Within DFT-r2SCAN, Mg2CuGa8 (space group P4/mmm) is found to have a nearest neighbours (Cu–Ga) of 2.52 Å, a nearest neighbours (Ga–Ga) of 2.80 Å and a nearest neighbours (Mg–Ga) of 2.90 Å.

PdPtGe2 (space group Pmc21) was studied in DFT-r2SCAN, where its nearest neighbours (Pt–Ge) equals 2.47 Å and its nearest neighbours (Pd–Ge) equals 2.50 Å.

Within DFT-r2SCAN, Cs2Th(PO4)2 (space group I41/amd) is found to have a nearest neighbours (P–O) of 1.54 Å, a nearest neighbours (Th–O) of 2.39 Å and a nearest neighbours (Cs–O) of 3.00 Å.

Within DFT-r2SCAN, BaCuAg (space group P-6m2) is found to have a nearest neighbours (Cu–Ag) of 2.66 Å and a nearest neighbours (Ba–Cu) of 3.47 Å.

Within DFT-r2SCAN, Zr6Fe2Au (space group Immm) is found to have a nearest neighbours (Fe–Fe) of 2.42 Å, a nearest neighbours (Zr–Fe) of 2.58 Å and a nearest neighbours (Zr–Au) of 2.88 Å.

Within DFT-r2SCAN, K2SrZn2H8 (space group R-3m) is found to have a nearest neighbours (Zn–H) of 1.63 Å, a nearest neighbours (Sr–H) of 2.55 Å and a nearest neighbours (K–H) of 2.63 Å.

BaCu4F12 (space group Im-3m) was studied in DFT-r2SCAN, where its nearest neighbours (Cu–F) equals 1.94 Å and its nearest neighbours (Ba–F) equals 2.70 Å.

Within DFT-r2SCAN, ScMgZn4 (space group P6/mmm) is found to have a nearest neighbours (Zn–Zn) of 2.51 Å, a nearest neighbours (Sc–Zn) of 2.91 Å and a nearest neighbours (Mg–Zn) of 2.98 Å.

Within DFT-r2SCAN, Ba2Tb2Cu2Ti2O11 (space group P4/mmm) is found to have a nearest neighbours (Ti–O) of 1.86 Å, a nearest neighbours (Cu–O) of 1.94 Å, a nearest neighbours (Tb–O) of 2.41 Å and a nearest neighbours (Ba–O) of 2.77 Å.

Na4La3NpTe8 (space group R-3m) was studied in r2SCAN+rVV10, where its nearest neighbours (Np–Te) equals 3.18 Å, its nearest neighbours (La–Te) equals 3.22 Å and its nearest neighbours (Na–Te) equals 3.25 Å.

Mo2CrPtN (space group P4/mmm) was studied in DFT-r2SCAN, where its nearest neighbours (Cr–N) equals 2.01 Å, its nearest neighbours (Mo–N) equals 2.02 Å and its nearest neighbours (Mo–Pt) equals 2.85 Å.

Within DFT-r2SCAN, VFeRuIr (space group Pmmm) is found to have a nearest neighbours (Fe–Ir) of 2.59 Å and a nearest neighbours (V–Ru) of 2.59 Å.

Within r2SCAN+rVV10, NaLi2CeBi2 (space group P-3m1) is found to have a nearest neighbours (Li–Bi) of 2.86 Å, a nearest neighbours (Na–Li) of 3.01 Å and a nearest neighbours (Ce–Bi) of 3.34 Å.

Within r2SCAN+rVV10, CaAgHgBr5 (space group C2/c) is found to have a nearest neighbours (Hg–Br) of 2.55 Å, a nearest neighbours (Ag–Br) of 2.57 Å and a nearest neighbours (Ca–Br) of 2.84 Å.

Within r2SCAN+U, PbCdNiF6 (space group P-31c) is found to have a nearest neighbours (Ni–F) of 2.01 Å, a nearest neighbours (Cd–F) of 2.23 Å and a nearest neighbours (Pb–F) of 2.47 Å.

Within r2SCAN+rVV10, Cs8AuI4Cl3 (space group R-3m) is found to have a nearest neighbours (Cs–Cl) of 3.51 Å, a nearest neighbours (Cs–Au) of 3.56 Å and a nearest neighbours (Cs–I) of 3.76 Å.

CaMg2Au4Ga (space group R-3m) was studied in DFT-r2SCAN, where its nearest neighbours (Au–Ga) equals 2.65 Å, its nearest neighbours (Mg–Au) equals 2.75 Å and its nearest neighbours (Ca–Au) equals 3.11 Å.

Within DFT-r2SCAN, Zr3Te (space group P4/mmm) is found to have a nearest neighbours (Zr–Te) of 3.07 Å and a nearest neighbours (Zr–Zr) of 3.12 Å.

Within r2SCAN+rVV10, Ba3MgO (space group Pm-3m) is found to have a nearest neighbours (Ba–O) of 2.78 Å and a nearest neighbours (Ba–Mg) of 3.94 Å.

Within DFT-r2SCAN, Ba4SrAu5 (space group P4/mmm) is found to have a nearest neighbours (Sr–Au) of 3.31 Å and a nearest neighbours (Ba–Au) of 3.44 Å.

Within DFT-r2SCAN, Au8Zn2Sn (space group C2/m) is found to have a nearest neighbours (Au–Zn) of 2.57 Å and a nearest neighbours (Au–Sn) of 2.85 Å.

La6Co2Zn (space group Immm) was studied in DFT-r2SCAN, where its nearest neighbours (Co–Co) equals 2.42 Å, its nearest neighbours (La–Co) equals 2.50 Å, its nearest neighbours (Co–Zn) equals 2.77 Å and its nearest neighbours (La–Zn) equals 3.12 Å.

FrCuBr2 (space group P42/m) was studied in r2SCAN+rVV10, where its nearest neighbours (Cu–Br) equals 2.49 Å and its nearest neighbours (Fr–Br) equals 3.62 Å.

Within r2SCAN+U+rVV10, Tl2CuCdCl6 (space group I4/m) is found to have a nearest neighbours (Cu–Cl) of 2.29 Å, a nearest neighbours (Cd–Cl) of 2.53 Å and a nearest neighbours (Tl–Cl) of 3.26 Å.

C18H9BO3 (space group C2/c) was studied in r2SCAN+rVV10, where its nearest neighbours (C–H) equals 1.08 Å, its nearest neighbours (C–C) equals 1.39 Å, its nearest neighbours (C–O) equals 1.39 Å and its nearest neighbours (C–B) equals 1.46 Å.

Within DFT-r2SCAN, Sr6ZnAl (space group I4/mmm) is found to have a nearest neighbours (Sr–Al) of 3.42 Å, a nearest neighbours (Sr–Zn) of 3.42 Å and a nearest neighbours (Sr–Sr) of 3.74 Å.

Within DFT-r2SCAN, LaIrPF (space group P4/nmm) is found to have a nearest neighbours (Ir–P) of 2.39 Å and a nearest neighbours (La–F) of 2.58 Å.

Within DFT-r2SCAN, Mg2Al (space group Cmcm) is found to have a nearest neighbours (Mg–Al) of 3.00 Å and a nearest neighbours (Mg–Mg) of 3.02 Å.

Within DFT-r2SCAN, BaCaPuO6 (space group P-31c) is found to have a nearest neighbours (Pu–O) of 1.96 Å, a nearest neighbours (Ca–O) of 2.32 Å and a nearest neighbours (Ba–O) of 2.71 Å.

Y6CO2N3 (space group C2/m) was studied in DFT-r2SCAN, where its nearest neighbours (Y–N) equals 2.42 Å, its nearest neighbours (Y–C) equals 2.44 Å and its nearest neighbours (Y–O) equals 2.47 Å.

SrCaRuO4 (space group I4mm) was studied in DFT-r2SCAN, where its nearest neighbours (Ru–O) equals 1.93 Å, its nearest neighbours (Ca–O) equals 2.29 Å and its nearest neighbours (Sr–O) equals 2.35 Å.

Within DFT-r2SCAN, RhPtZnGa (space group F-43m) is found to have a nearest neighbours (Pt–Ga) of 2.62 Å, a nearest neighbours (Pt–Zn) of 2.62 Å and a nearest neighbours (Rh–Zn) of 2.62 Å.